When BaSr3O8 (Pmm2, no. 25) (shear strain of +3.38% between the [001] and [100] directions) is calculated with PET-MAD-S 1.6 (machine-learned potential) (remark: doubtful: it relaxed to a cell whose proportions differ from the given one's by over 8%), the strain energy Es is 2.628 meV/atom and the shearing stress is 1.370 GPa.
When Al3B2Sb5 (I-4m2, no. 119) ((001)-plane biaxial strain: -4.5%) is calculated with PET-MAD-S 1.6+D3(BJ) (machine-learned potential), the strain energy Es is 36.96 meV/atom and the average in-plane stress (tensile positive) is -5.619 GPa.